DFT results

When Mgᵢ diffusion in beta-silicon carbide (path: the lowest for long-range travel, charge +2) is calculated with DFT-r2SCAN (remark: not checked against measurements), the energy barrier to migration with the cell volume changed hydrostatically by -1.5% is 2.628 eV, the energy barrier to migration with the cell volume changed hydrostatically by +1.5% is 2.560 eV, the minimum hopping barrier among orientations at ε_biaxial = -2% in the (001) plane is 2.639 eV, the minimum hopping barrier among orientations at ε_biaxial = +2% in the (001) plane is 2.517 eV, the activation energy for migration in the most favorable orientation, uniaxially stressed along [110] to -1% strain is 2.543 eV and the activation energy for migration in the most favorable orientation, uniaxially stressed along [110] to +1% strain is 2.514 eV.
We ran DFT-r2SCAN on Hᵢ diffusion in beta-gallium oxide (space group C2/m) (path: the lowest for long-range travel along one line, charge +1) (remark: not checked against measurements) and found that its energy barrier to migration with the cell volume changed hydrostatically by -1.5% is 0.300 eV, its energy barrier to migration with the cell volume changed hydrostatically by +1.5% is 0.388 eV, its E_m at -2% biaxial (001) in-plane strain is 0.336 eV, its E_m at +2% biaxial (001) in-plane strain is 0.400 eV, its E_m under [100] uniaxial stress at -1% strain is 0.338 eV and its E_m under [100] uniaxial stress at +1% strain is 0.353 eV.
We ran DFT-PBEsol on P migration by the vacancy mechanism in C54 TiSi2 (space group Fddd) (path: the lowest for long-range travel along one line, on Si's site, paired with a vacancy of Si) (remark: a rival form or path lies close; not checked against measurements) and found that its energy barrier to migration with the cell volume changed hydrostatically by -1.5% is 0.901 eV, its energy barrier to migration with the cell volume changed hydrostatically by +1.5% is 0.856 eV, its E_m at -2% biaxial (001) in-plane strain is 0.927 eV, its E_m at +2% biaxial (001) in-plane strain is 0.829 eV, its E_m under [100] uniaxial stress at -1% strain is 0.915 eV and its E_m under [100] uniaxial stress at +1% strain is 0.844 eV.
When Liᵢ diffusion in c-boron nitride (path: the lowest for long-range travel, charge +1) is calculated with DFT-r2SCAN (remark: not checked against measurements), the energy barrier to migration with the cell volume changed hydrostatically by -1.5% is 1.824 eV, the energy barrier to migration with the cell volume changed hydrostatically by +1.5% is 1.746 eV, the minimum hopping barrier among orientations at ε_biaxial = -2% in the (001) plane is 1.861 eV, the minimum hopping barrier among orientations at ε_biaxial = +2% in the (001) plane is 1.698 eV, the activation energy for migration in the most favorable orientation, uniaxially stressed along [110] to -1% strain is 1.748 eV and the activation energy for migration in the most favorable orientation, uniaxially stressed along [110] to +1% strain is 1.709 eV.
We ran DFT-r2SCAN on Sc migration by the vacancy mechanism in wurtzite AlN (space group P63mc) (path: the lowest for long-range travel within one plane, on Al's site, paired with a vacancy of Al, charge -3) (remark: a rival form or path lies close; not checked against measurements) and found that its energy barrier to migration with the cell volume changed hydrostatically by -1.5% is 2.488 eV, its energy barrier to migration with the cell volume changed hydrostatically by +1.5% is 2.520 eV, its E_m at -2% biaxial (001) in-plane strain is 2.156 eV, its E_m at +2% biaxial (001) in-plane strain is 2.826 eV, its activation energy for migration in the most favorable orientation, uniaxially stressed along [100] to -1% strain is 2.344 eV and its activation energy for migration in the most favorable orientation, uniaxially stressed along [100] to +1% strain is 2.519 eV.
We ran DFT-r2SCAN on Na migration by the interstitial mechanism in diamond cubic Si (space group Fd-3m) (path: the lowest for long-range travel, charge +1) (remark: this method missed its lab check) and found that its energy barrier to migration with the cell volume changed hydrostatically by -1.5% is 1.232 eV, its energy barrier to migration with the cell volume changed hydrostatically by +1.5% is 1.168 eV, its minimum hopping barrier among orientations at ε_biaxial = -2% in the (001) plane is 1.247 eV, its minimum hopping barrier among orientations at ε_biaxial = +2% in the (001) plane is 1.141 eV, its activation energy for migration in the most favorable orientation, uniaxially stressed along [110] to -1% strain is 1.172 eV and its activation energy for migration in the most favorable orientation, uniaxially stressed along [110] to +1% strain is 1.149 eV.
When Caᵢ diffusion in ferroelectric orthorhombic hafnium oxide (path: the lowest for long-range travel along one line, charge +2) is calculated with DFT-r2SCAN (remark: depends on the cell's size; a rival form or path lies close; not checked against measurements), the energy barrier to migration with the cell volume changed hydrostatically by -1.5% is 2.471 eV, the energy barrier to migration with the cell volume changed hydrostatically by +1.5% is 2.251 eV, the E_m at +2% biaxial (001) in-plane strain is 1.999 eV, the E_m under [100] uniaxial stress at -1% strain is 2.517 eV and the E_m under [100] uniaxial stress at +1% strain is 2.209 eV.
We ran DFT-r2SCAN on Laᵢ diffusion in zinc-blende gallium arsenide (path: the lowest for long-range travel, charge +3) (remark: this method missed its lab check) and found that its energy barrier to migration with the cell volume changed hydrostatically by -1.5% is 1.285 eV, its energy barrier to migration with the cell volume changed hydrostatically by +1.5% is 1.237 eV, its minimum hopping barrier among orientations at ε_biaxial = -2% in the (001) plane is 1.152 eV, its minimum hopping barrier among orientations at ε_biaxial = +2% in the (001) plane is 1.142 eV, its activation energy for migration in the most favorable orientation, uniaxially stressed along [110] to -1% strain is 1.194 eV and its activation energy for migration in the most favorable orientation, uniaxially stressed along [110] to +1% strain is 1.226 eV.
We ran DFT-PBEsol on Mg migration by the vacancy mechanism in fluorite-type CoSi2 (space group Fm-3m) (path: the lowest for long-range travel, on Co's site, paired with a vacancy of Co) (remark: not checked against measurements) and found that its energy barrier to migration with the cell volume changed hydrostatically by -1.5% is 3.211 eV, its energy barrier to migration with the cell volume changed hydrostatically by +1.5% is 3.063 eV, its minimum hopping barrier among orientations at ε_biaxial = -2% in the (001) plane is 3.071 eV, its minimum hopping barrier among orientations at ε_biaxial = +2% in the (001) plane is 2.877 eV, its activation energy for migration in the most favorable orientation, uniaxially stressed along [100] to -1% strain is 3.098 eV and its activation energy for migration in the most favorable orientation, uniaxially stressed along [100] to +1% strain is 3.092 eV.
We ran DFT-PBEsol on diffusion of the W(Pt)-V(Pt) complex in fcc platinum (path: the lowest for long-range travel) (remark: a rival form or path lies close; this method missed its lab check) and found that its energy barrier to migration with the cell volume changed hydrostatically by -1.5% is 3.110 eV, its energy barrier to migration with the cell volume changed hydrostatically by +1.5% is 2.922 eV, its minimum hopping barrier among orientations at ε_biaxial = -2% in the (111) plane is 2.946 eV, its activation energy for migration in the most favorable orientation, uniaxially stressed along [100] to -1% strain is 2.970 eV and its activation energy for migration in the most favorable orientation, uniaxially stressed along [100] to +1% strain is 2.893 eV.
We ran DFT-r2SCAN on Sb migration by the interstitial mechanism in zinc-blende SiGe (space group F-43m) (an ordered alloy, path: the lowest for long-range travel within one plane, charge -1) (remark: a rival form or path lies close; not checked against measurements) and found that its energy barrier to migration with the cell volume changed hydrostatically by -1.5% is 0.951 eV, its energy barrier to migration with the cell volume changed hydrostatically by +1.5% is 0.916 eV, its minimum hopping barrier among orientations at ε_biaxial = -2% in the (001) plane is 1.234 eV, its minimum hopping barrier among orientations at ε_biaxial = +2% in the (001) plane is 0.970 eV, its activation energy for migration in the most favorable orientation, uniaxially stressed along [110] to -1% strain is 0.989 eV and its activation energy for migration in the most favorable orientation, uniaxially stressed along [110] to +1% strain is 0.929 eV.
When Bᵢ diffusion in wurtzite gallium nitride (path: the lowest for long-range travel within one plane, charge +3) is calculated with DFT-r2SCAN (remark: a rival form or path lies close; not checked against measurements), the energy barrier to migration with the cell volume changed hydrostatically by -1.5% is 1.258 eV, the energy barrier to migration with the cell volume changed hydrostatically by +1.5% is 1.214 eV, the E_m at -2% biaxial (001) in-plane strain is 1.357 eV, the E_m at +2% biaxial (001) in-plane strain is 1.132 eV, the activation energy for migration in the most favorable orientation, uniaxially stressed along [100] to -1% strain is 1.205 eV and the activation energy for migration in the most favorable orientation, uniaxially stressed along [100] to +1% strain is 1.174 eV.